CsLi2BS3 (Pnma, No. 62), at T = 300 K; r²SCAN; lattice thermal conductivity within one 100 nm grain (a): 0.50 W/(m K); lattice thermal conductivity within one 100 nm grain (b): 0.63 W/(m K); lattice thermal conductivity within one 100 nm grain (c): 0.55 W/(m K)
alpha-zinc chloride; r2SCAN and r2SCAN+rVV10; largest Pockels coefficient: 3.15 pm/V; largest n3r: 16.1 pm/V; largest n3r over the permittivity along the field: 2.94 pm/V
Ho2CdS4 (Fd-3m, No. 227), at T = 600 K; r2SCAN+rVV10; frequency below which heat is carried in 100 nm grains (50%): 41 cm-1; frequency below which heat is carried in 100 nm grains (90%): 115 cm-1
Zn4InAs3 (R-3m, No. 166), conduction electrons; HSE06 + SOC; Seebeck coefficient at 900 K (doping 1e+18 per cm³): -18 μV/K; Seebeck coefficient at 900 K (doping 1e+19 per cm³): -18 μV/K; Seebeck coefficient at 900 K (doping 1e+20 per cm³): -20 μV/K; Seebeck coefficient at 900 K (doping 1e+21 per cm³): -33 μV/K
Ag2HgSiSe2S2 (Fmm2, No. 42), conduction electrons; r2SCAN + SOC (remark: The undoped crystal's own electrons and holes change the coefficient by 10 μV/K or more up to 10¹⁸ per cm³ at 600 K and up to 10¹⁹ at 900 K, and the second set's often at heavier doping and lower temperature too. Those values hang on the gap, and on giving electrons and holes the same relaxation time. r2SCAN usually makes a gap too narrow. HSE06 gives these bands a gap of 1.08 eV); Seebeck coefficient at 600 K (doping 1e+18 per cm³): -320 μV/K; Seebeck coefficient at 600 K (doping 1e+19 per cm³): -164 μV/K; Seebeck coefficient at 600 K (doping 1e+20 per cm³): -69 μV/K
Ca9Sn3N2 (P-3m1, No. 164); r²SCAN; rms displacement along one axis at 0 K (Ca): 0.055 Å; rms displacement along one axis at 0 K (Sn): 0.042 Å; rms displacement along one axis at 0 K (N): 0.059 Å
vanadyl arsenate (VO(AsO4)) (Pnma, No. 62), positive charge carriers (holes); r2SCAN + SOC; Seebeck coefficient at 900 K (doping 1e+18 per cm³): 816 μV/K; Seebeck coefficient at 900 K (doping 1e+19 per cm³): 617 μV/K; Seebeck coefficient at 900 K (doping 1e+20 per cm³): 419 μV/K; Seebeck coefficient at 900 K (doping 1e+21 per cm³): 220 μV/K
monoclinic As2Se3 (P21/c), holes; HSE06 + SOC; Seebeck coefficient at 600 K (doping 1e+18 per cm³): 643 μV/K; Seebeck coefficient at 600 K (doping 1e+19 per cm³): 445 μV/K; Seebeck coefficient at 600 K (doping 1e+20 per cm³): 250 μV/K; Seebeck coefficient at 600 K (doping 1e+21 per cm³): 86 μV/K